With r2SCAN+rVV10, we obtain for the (21-30) surface of wurtzite AlAs [P63mc] a surface formation energy of 0.91 J m⁻². With Boltzmann equation in r2SCAN, we obtain for monoclinic LiVS2 [C2/m] a r2SCAN BTE coherent share of κ_lat at 300 K of 5.58 % and a mean relative phonon linewidth at 300 K (r2SCAN) of 2.8 %. Calculations on rhombohedral Sb2Te3 [R-3m] with r2SCAN+rVV10 yield a magnetization M of 0.00 μ_B/atom. Calculations on tetragonal MgNbN2 [I4_1/amd] with r²SCAN yield a smallest principal plasma frequency ħω_p of 2.59 eV, a median-to-maximum ratio of the plasma frequencies along the three principal axes of 1, a flat-surface solar absorptance of 47 %, a daylight transmittance at a film thickness of 10 nm of 57 %, a localised surface plasmon Q factor (−ε1/ε2) for 633 nm light of 0.00 and a reflectance at 633 nm of 52 %.